First-principles data

Crystal	Symmetry	System	Method	Remark	Result
cubic PdAsS	P2$_1$3	-	optB86b-vdW	-	average DOS within approximately ±0.4 eV of the Fermi level 0.439 states/eV per atom
orthorhombic GaInLa$_3$	Fmmm	-	HSE03	-	average DOS within approximately ±0.4 eV of the Fermi level 0.738 states/eV per atom
trigonal AlCo$_2$Si$_2$	P$\bar{3}$m1	Li$_{Al}$, 16.7% Li doping	HSE	-	average DOS within approximately ±0.4 eV of the Fermi level 0.281 states/eV per atom
SrCuO2	Cmcm	S substituting for O (3-fold site), 1 in 16	HSE	-	average DOS within approximately ±0.4 eV of the Fermi level 0.107 states/eV per atom
triclinic Rh$_2$CrSe$_4$	P$\bar{1}$	Ir$_{Rh}$, site fraction 1/8	MS-B86bl	-	average DOS within approximately ±0.4 eV of the Fermi level 0.352 states/eV per atom; total magnetic moment per cell 0.038 Bohr magnetons; highest spin moment of any atom 3.367 Bohr magnetons
monoclinic Au$_2$Pt$_7$Sr$_3$	C2/m	neutral Pt$_{Au}$, cell size N$_{atoms}$ = 36	vdW-DF3-opt1	-	average DOS within approximately ±0.4 eV of the Fermi level 0.535 states/eV per atom
tetragonal Ga$_5$PdLa	P4/mmm	Sr$_{La}$, site fraction 1/4	WC	-	average DOS within approximately ±0.4 eV of the Fermi level 0.407 states/eV per atom
tetragonal Co$_8$RhS$_8$	I4/mmm	N$_{S}$ (5-fold site), site fraction 1/16	HISS	doubtful: the cell isn't fully relaxed	average DOS within approximately ±0.4 eV of the Fermi level 0.110 states/eV per atom
monoclinic TaHf$_3$S$_2$Te$_3$Se$_3$	Pm	-	r²SCAN+rVV10	-	average DOS within approximately ±0.4 eV of the Fermi level 0.338 states/eV per atom
rhombohedral Ti$_5$ZrHf$_2$N$_8$	R3m	Cr$_{Ti}$ (site 4 of 5), 20% Cr doping	optB88-vdW	-	average DOS within approximately ±0.4 eV of the Fermi level 0.371 states/eV per atom; spin polarization ratio near the Fermi energy -6.79 %; total magnetic moment per cell 1.766 Bohr magnetons; highest spin moment of any atom 1.998 Bohr magnetons
orthorhombic SnZn$_5$Sc$_6$	Cmmm	-	HSEsol	-	average DOS within approximately ±0.4 eV of the Fermi level 0.495 states/eV per atom
orthorhombic Sn$_2$CuPdLa	Cmme	-	GGA-PBEsol	-	average DOS within approximately ±0.4 eV of the Fermi level 0.450 states/eV per atom
tetragonal InSrBa$_2$	P4/mmm	-	HSE	-	average DOS within approximately ±0.4 eV of the Fermi level 0.821 states/eV per atom
tetragonal Mo$_3$NbTa$_2$	P4/mmm	neutral Vac$_{Ta}$, cell size N$_{atoms}$ = 24	N12	-	average DOS within approximately ±0.4 eV of the Fermi level 0.868 states/eV per atom
mitrofanovite Pt$_3$Te$_4$	-	-	AM05	-	average DOS within approximately ±0.4 eV of the Fermi level 0.343 states/eV per atom
monoclinic Pb$_3$Si$_3$C$_4$Ge$_2$	Cm	-	DFT-LDA	-	average DOS within approximately ±0.4 eV of the Fermi level 0.254 states/eV per atom